First-principles data

## Fe4Pd5 (I4/mmm)
r2SCAN results
density: 10.02 g/cm³
energy above competing phases: 44 meV/atom
cohesive energy: 4.44 eV/atom
states at Fermi level: 0.89 per eV per atom